DFT results

surface reaction O2(ad) → 2 O(ad) on Ru(0001) with coadsorbed C2H5 (5.9 nm⁻²), 1.02 nm² cell | harmonic transition-state theory on RPBE//rev-vdW-DF2 (remark: an adsorbed state may be short-lived; no saddle was found on the path) | log10(kf/s⁻¹) at 200 °C: 11.7 | log10(kf/s⁻¹) at 300 °C: 12.0 | log10(kf/s⁻¹) at 400 °C: 12.2
surface reaction MoI2(ads) + H(ads) → MoI(ads) + HI(ads) on Mo(111) | harmonic transition-state theory on r2SCAN+rVV10//rev-vdW-DF2 (remark: the same calculation in rev-vdW-DF2 missed its lab check on barriers; a much lower path may exist; no saddle was found on the path) | log10(kf/s⁻¹) at 200 °C, per site at unit coverages: -15.7 | log10(kf/s⁻¹) at 300 °C, per site at unit coverages: -10.1 | log10(kf/s⁻¹) at 400 °C, per site at unit coverages: -6.3 | log10 of the reverse rate constant in s⁻¹ at 300 °C, per site at unit coverages: 12.8